Calculated properties

H2O adsorbed on AlN(10-10), with one F on each top Al and one H on each top N, 1.08 intact molecules per nm²; r2SCAN+rVV10; shortest hydrogen bond (N-H···O, from the surface's H to the acceptor): 2.07 Å; largest change in O-H bond length on adsorption: 0.004 Å
aqueous-phase Ge-O bond scission by HCl in the SiGe oxide model cluster GeF3-OSiH3, associative reaction path, 1 M etchant as a preformed complex, 3 added explicit waters; LC-ωPBE-D3(BJ)/SMD//B3LYP-D4 (remark: this method missed its lab check); Gibbs energy of the reactant complex relative to the separated reactants (25 °C): 36.3 kJ/mol; Gibbs energy of the first intermediate relative to the separated reactants (adduct, 25 °C): -23.3 kJ/mol; Gibbs energy of the second transition state relative to the separated reactants (Ge-O forms and H transfer, 25 °C): -13.7 kJ/mol; Gibbs energy of the second intermediate relative to the separated reactants (adduct, 25 °C): -29.2 kJ/mol; Gibbs energy of the third intermediate relative to the separated reactants (adduct, 25 °C): -37.2 kJ/mol; Gibbs energy of the fourth intermediate relative to the separated reactants (adduct, 25 °C): -12.5 kJ/mol
Co_4 on clean Si(100)-p(2×2) with buckled dimers, lowest in energy among the flat-lying isomers; r2SCAN+rVV10 (remark: an atom lies within the surface; its magnetic state differs between methods; the flat form isn't level); shortest Co-Co distance within the cluster: 2.40 Å; shortest distance to a surface Si atom: 2.21 Å; net Hirshfeld spin moment on the cluster: 5.5 μB; adhesion energy against the free cluster frozen in this shape (positive if bound): 11.16 eV
NiAl (space group #221), Br in an interstitial position, ground-state configuration, Br adjacent to 4 Ni and 4 Al, Br2 gas as the Br reservoir; PBEsol on rescaled r2SCAN geometries (remark: not checked against measurements; the small cell strains the interstitial, raising its energy); solution energy (without zero-point energy): 6.99 eV; solution energy (with zero-point energy from r2SCAN): 7.02 eV